Simulation summary

CsBa₂InPa₂O₉ (P4/mmm) by DFT-r2SCAN => magnetic moment per atom 0.0 μ_B/atom